Compound, Functional, Remark, Result
reaction Ti(CH3CH(CH3)O)(NH2)* → Ti(CH3CH(CH3)O)* + NH2* on N/Ti-terminated TiN(100), optB88-vdW//rev-vdW-DF2, the same calculation in rev-vdW-DF2 missed its lab check, forward activation barrier from the adsorbed reactant 2.12 eV
gas-phase dissociative electron attachment e⁻ + InMe2(OSiH3) → InMe2⁻ + SiH3O, B2GP-PLYP-D3(BJ)//ωB97X-D3(BJ), not checked against measurements, thermodynamic energy threshold E_thr at 0 K 3.14 eV